DFT results

formula, space group, experiment, method, result
AlFeO₂Cl₂, "Pmm2, orthorhombic", -, r2SCAN+U+rVV10, effective mass of electrons in the layer plane 1.8 m_e; n-type DOS effective mass 8.4 m_e; effective DOS N_c (T = 300 K) 6.1e+20 per cm³; splitting between the lowest CB and the next like-spin CB 0.47 eV; hole effective mass 1.4 m_e; m_h* (∥ layers) 0.95 m_e
gallium telluride (GaTe), "C2/m, monoclinic", "GaTe (monoclinic, C2/m): hole mass 1.34 m_e", r2SCAN+rVV10, effective mass of electrons in the layer plane 0.28 m_e; n-type DOS effective mass 0.33 m_e; effective DOS N_c (T = 300 K) 4.8e+18 per cm³; energy of the next conduction band above the lowest one 0.97 eV; hole effective mass 0.30 m_e; m_h* (∥ layers) 0.31 m_e
TaS₂BrCl, "P-1, triclinic", -, r2SCAN+rVV10, effective mass of electrons in the layer plane 1.4 m_e; n-type DOS effective mass 4.2 m_e; effective DOS N_c (T = 300 K) 2.2e+20 per cm³; energy of the next conduction band above the lowest one 0.61 eV; hole effective mass 2.2 m_e; m_h* (∥ layers) 3.8 m_e
Sn₂MnBaF₈, "P-1, triclinic", -, r2SCAN+U+rVV10, effective mass of electrons in the layer plane 0.82 m_e; n-type DOS effective mass 1.4 m_e; effective DOS N_c (T = 300 K) 4e+19 per cm³; splitting between the lowest CB and the next like-spin CB 0.06 eV; hole effective mass 18 m_e; m_h* (∥ layers) 30 m_e
MnTlGe₂Br₈, "P-1, triclinic", -, r2SCAN+U+rVV10, effective mass of electrons in the layer plane 4.2 m_e; n-type DOS effective mass 6.0 m_e; effective DOS N_c (T = 300 K) 3.7e+20 per cm³; splitting between the lowest CB and the next like-spin CB 2.80 eV; energy separation to the opposite-spin conduction band minimum 2.32 eV; hole effective mass 1.1 m_e
C₅H₃CdN₅O₂, "P2₁/c, monoclinic", -, r2SCAN+rVV10, effective mass of electrons in the layer plane 12 m_e; n-type DOS effective mass 8.5 m_e; effective DOS N_c (T = 300 K) 6.3e+20 per cm³; energy of the next conduction band above the lowest one 0.00 eV; hole effective mass 7.4 m_e; m_h* (∥ layers) 5.3 m_e
CrPSeS₃, "C2/m, monoclinic", -, r2SCAN+rVV10, effective mass of electrons in the layer plane 0.59 m_e; n-type DOS effective mass 1.3 m_e; effective DOS N_c (T = 300 K) 3.7e+19 per cm³; splitting between the lowest CB and the next like-spin CB 0.28 eV; hole effective mass 3.5 m_e; m_h* (∥ layers) 2.7 m_e
ZnMgF₄, "C2/m, monoclinic", -, r2SCAN+rVV10, effective mass of electrons in the layer plane 0.51 m_e; n-type DOS effective mass 0.54 m_e; effective DOS N_c (T = 300 K) 1e+19 per cm³; hole effective mass 3.8 m_e; m_h* (∥ layers) 2.8 m_e; density-of-states mass m_d* for holes 8.1 m_e